Simulation summary

Crystal  Space group  System  Functional  Remark  Energy of substitution [eV]
ordered Cd0.4Zn0.6Te  Cm, monoclinic  Cu_{Cd} (site 2 of 2), 1 of 6 replaced  DFT-PBEsol  -  1.07
Sr4N2BrI  R-3m, rhombohedral  C_{N}, 1 of 8 replaced  DFT-PBEsol  -  3.87
hexagonal zirconium monoxide  -  B_{O}, 1 of 18 replaced  BEEF-vdW  doubtful: it includes the strain energy of another functional's geometry  5.33
W3Mo3RuIr  R3, rhombohedral  Cu_{Ir}, 1 of 4 replaced  DFT-PBEsol  -  1.17
Ca2Ir4Ga3Al  P-4m2, tetragonal  In_{Ga} (4-fold site), 1 of 12 replaced  DFT (r2SCAN)  -  0.79
wurtzite-derived beta-copper gallium oxide  -  S_{O} (site 2 of 2), 1 of 16 replaced  hybrid DFT (HSE06)  doubtful: it includes the strain energy of another functional's geometry  1.56
Ta14AuS2  R-3, rhombohedral  Cl_{S}, 1 of 4 replaced  hybrid DFT (HSE06)  -  2.77
Mg8LaZn4  I4/mmm  Al substituting for Zn (site 1 of 2), 1 in 16  SevenNet-0 (machine-learned potential)  -  0.06